PdBiSb in P-1 by DFT (LDA) => mean atomic volume 23 A^3/atom
SnGeSi4 in Imm2, #44 by PET-MAD-S 1.6 (machine-learned potential) => mean atomic volume 23 A^3/atom